Simulation summary

Ta-terminated rock-salt TaN(111) / C11b MoSi2(110) junction, bottom-to-top order, 7:3 surface-cell match, maximum strain 2.6%, 19° twist between close-packed rows of successive crystals / r²SCAN (remark: an idealized interface) / interlayer spacing (between the lower TaN and the upper MoSi2) 2.32 Å / shortest N-Si nearest-neighbor distance from the bottom TaN to the top MoSi2 3.58 angstrom / shortest N-Mo nearest-neighbor distance from the bottom TaN to the top MoSi2 3.67 angstrom / shortest Ta-Si nearest-neighbor distance from the bottom TaN to the top MoSi2 2.48 angstrom / shortest Ta-Mo nearest-neighbor distance from the bottom TaN to the top MoSi2 2.66 angstrom